Simulation summary

Q: What does transition-state theory on optB88-vdW//r2SCAN+rVV10 give for (cyclopentadienyl)tris(dimethylamido)hafnium adsorbed on a full inhibitor layer of pyridine (bound by pyridine → C5H4N* + ½ H2; 4.7 per nm²) on W(110) (clean surface) (1.48 nm² cell, gas at 10 Pa) (remark: not checked against measurements; with estimated vibrations)?
A: The log10 of the fractional coverage of physisorbed or chemisorbed intact molecules in equilibrium with the gas at 250 °C, not counting reactions is -7.7.

Q: What does r2SCAN+rVV10 give for the reaction Cl(g) + H* → HCl(g) (abstraction by a radical) at a surface Si atom at a step's edge on H-covered Si(001)-2×1 with unrebonded SB steps (4.73 nm² cell) (remark: not checked against measurements; an electron probably moves on adsorption; other bonds change too; the surface has already gained unpaired spins)?
A: The binding energy before reaction (negative if bound) is -1.89 eV.

Q: What does r2SCAN-D4//ωB97X-D3(BJ) give for the product-side complex on the gas-phase ligand-exchange pathway from MoO2Br2 + Si2H6 to MoH(O)2Br + SiH3SiH2Br (singlet) (remark: not checked against measurements)?
A: The enthalpy change from the free reactants at 298 K is 46.0 kJ/mol.

Q: What does r2SCAN on HSE06 geometries give for an As_Al center in alpha-Al2O3 in R-3c (charge +1, spin 1/2, about C3 symmetry, nucleus: As with 6 O at 1.93 to 2.00 Å, part of the defect and with the most spin) (remark: this charge is never the stable one; the isotropic part lacks core polarization; in a test radical the isotropic part was over 25% off the all-electron value)?
A: The Fermi contact hyperfine constant of ⁷⁵As is 8022 MHz and the axial hyperfine interaction parameter b for ⁷⁵As (where A∥ = a + 2b) is 3.35 MHz.

Q: What does RPBE//rev-vdW-DF2 give for the reaction CH2NH2* → CH2* + NH2* on Si-terminated PtSi(011) (axes b < a < c) (remark: not checked against measurements)?
A: The reaction energy at infinite separation of the adsorbed species is -0.37 eV.

Q: What does PBEsol give for hcp Ru (11-24)[1-100] symmetric tilt grain boundary containing O (one solute atom per 0.65 nm²) (remark: only its sign in r2SCAN was checked against measurements)?
A: The change in Griffith work of interfacial separation per solute atom (Rice-Wang, negative if embrittling), solute kept at the site where cleavage finds it is -2.29 eV.

Task: estimate the HISS result for a Pd_Si center in β-Si3N4 (net spin 2 μB at charge -2 and 1 μB at charge -3) (remark: such values missed their lab check).
Answer: Franck–Condon relaxation energy in charge state -2 after a vertical transition from charge state -3 1.05 eV, Huang–Rhys factor in charge state -2, starting from the geometry of charge state -3 36, effective phonon frequency ħΩ for charge state -2 in the -2/-3 configuration coordinate diagram 24 meV, Franck–Condon relaxation energy in charge state -3 after a vertical transition from charge state -2 0.73 eV, Huang–Rhys factor in charge state -3, starting from the geometry of charge state -2 27 and effective phonon frequency ħΩ for charge state -3 in the -2/-3 configuration coordinate diagram 21 meV

Task: estimate the r2SCAN-D4//ωB97X-D3(BJ) result for the oxidative addition reaction RhCl(CO) + SiH2Cl2 → RhH(SiHCl2)Cl(CO) in the gas phase (remark: the same calculation in ωB97M-V missed its lab check on transition metals' reaction enthalpies).
Answer: ΔrH(298 K) -220.7 kJ/mol